Simulation summary

CsIBr6 (space group R-3) by HSE06 => mass per unit volume 3.840 g/cm3, nearest-neighbor distance averaged over all atoms 2.798 angstrom, cell parameter a 10.86 angstrom, length of lattice vector c 9.386 angstrom, mean first-shell distance at the Br site 2.655 angstrom
HgMg7S6Se2 (space group P3m1) by PBEsol => median optical transition energy 6.144 eV
Ta2PtAl3 (space group R-3m) by r2SCAN+SOC => E_f -0.7 eV per atom
Li2MnSiSe4 (space group I-42m), +2.25% biaxial strain in the (001) plane, other dimensions held by r2SCAN => net magnetization 0.6 μB/atom